Calculated properties

Q: What does r²SCAN ΔSCF on r²SCAN+rVV10 geometries give for a C atom (in a molecule with no bond to the surface; bonded to 3 C) of intact adsorbed benzaldehyde on amorphous SiO2 with 4.1 Si-CH3 per nm² (coverage 0.69 per nm²) (remark: its lab check passed, but had no case like this; one small patch, and a learned potential made the glass; at best metastable, as a reacted form is lower)?
A: The core-level C 1s binding energy (from the vacuum level of the adsorbate-free surface, calibrated to one measured line) is 289.72 eV.